At the optB88-vdW on rev-vdW-DF2 geometries level, an ordered monolayer of the alcohol C12H26O (R-OH → RO* + ½ H2, R = dodecyl) on bare Ir(111) surface (3.93 molecules per nm², 1 per cell) (remark: not checked against measurements; noisy by about 0.05 eV) shows a φ (uncoated substrate) of 5.76 eV.